r²SCAN+rVV10 run on C12H10CoN8 (P-1) finished: layer thickness between outermost nuclei = 10.01 Å, layer spacing in the crystal = 9.40 Å, shortest contact between layers = 2.27 Å
r²SCAN+rVV10 run on monoclinic TaHf2Se6 (C2/m) finished: layer thickness between outermost nuclei = 3.20 Å, layer strain when freed = 0.0 %, layer spacing in the crystal = 6.36 Å, shortest contact between layers = 3.79 Å
r²SCAN+rVV10 run on orthorhombic YB (Cmcm) finished: layer thickness between outermost nuclei = 3.10 Å, layer spacing in the crystal = 6.46 Å, shortest contact between layers = 4.01 Å
r²SCAN+rVV10 run on monoclinic PdNi3Te8 (C2/m) finished: layer thickness between outermost nuclei = 2.77 Å, layer spacing in the crystal = 5.82 Å, shortest contact between layers = 3.71 Å
r²SCAN+rVV10 run on trigonal Ca2SeBr2 (P-3m1) finished: layer thickness between outermost nuclei = 6.56 Å, layer strain when freed = -0.2 %, layer spacing in the crystal = 9.66 Å, shortest contact between layers = 3.96 Å
r²SCAN+rVV10 run on orthorhombic Nb3SiTe6 (Pnma) finished: layer thickness between outermost nuclei = 3.80 Å, layer strain when freed = 0.0 %, layer spacing in the crystal = 7.08 Å, shortest contact between layers = 3.92 Å
r²SCAN+rVV10 run on Zr2TaTe6 (C2/m) finished: layer thickness between outermost nuclei = 3.65 Å, layer strain when freed = 0.0 %, layer spacing in the crystal = 6.80 Å, shortest contact between layers = 3.88 Å
r²SCAN+rVV10 run on monoclinic HgAs2S4 (C2/m) finished: layer thickness between outermost nuclei = 3.94 Å, layer spacing in the crystal = 5.91 Å, shortest contact between layers = 3.20 Å
r²SCAN+rVV10 run on monoclinic RhInCl6 (C2) finished: layer thickness between outermost nuclei = 2.74 Å, layer spacing in the crystal = 5.77 Å, shortest contact between layers = 3.56 Å
r²SCAN+rVV10 run on rhombohedral Sr2IBr3 (R-3m) finished: layer thickness between outermost nuclei = 3.87 Å, layer strain when freed = -1.4 %, layer spacing in the crystal = 6.23 Å, shortest contact between layers = 3.95 Å
r²SCAN+rVV10 run on monoclinic CdH4P2O4 (C2/c) finished: layer thickness between outermost nuclei = 6.48 Å, layer spacing in the crystal = 7.36 Å, shortest contact between layers = 2.35 Å
r²SCAN+rVV10 run on HgV2O2F8 (P-1) finished: layer thickness between outermost nuclei = 6.22 Å, layer spacing in the crystal = 6.46 Å, shortest contact between layers = 2.74 Å
r²SCAN+rVV10 run on Ge2SeS (Pmc21) finished: layer thickness between outermost nuclei = 2.60 Å, layer spacing in the crystal = 5.37 Å, shortest contact between layers = 3.33 Å
r²SCAN+rVV10 run on BiAuO3 (Pnma) finished: layer thickness between outermost nuclei = 1.44 Å, layer spacing in the crystal = 3.73 Å, shortest contact between layers = 2.70 Å
r²SCAN+rVV10 run on monoclinic C5H3CoN8NaO2 (C2/c) finished: layer thickness between outermost nuclei = 13.84 Å, layer spacing in the crystal = 14.41 Å, shortest contact between layers = 2.42 Å
r²SCAN+rVV10 run on rhombohedral Sn2Te2Se (R-3m) finished: layer thickness between outermost nuclei = 6.78 Å, layer strain when freed = 0.0 %, layer spacing in the crystal = 9.88 Å, shortest contact between layers = 3.87 Å